tetragonal Li3TaSe4 (I-42m, #121) by r2SCAN → CBM effective mass 1.42 mₑ
BaAl2Ti2O8 (P-3) by PBEsol (remark: doubtful) → CBM effective mass 5.18 mₑ